First-principles data

r²SCAN run on SrNi2 (C2/m, no. 12) finished: colour CIELAB (L*) = 77, colour CIELAB (a*) = 2, colour CIELAB (b*) = 0.00, colour CIELAB (C*) = 2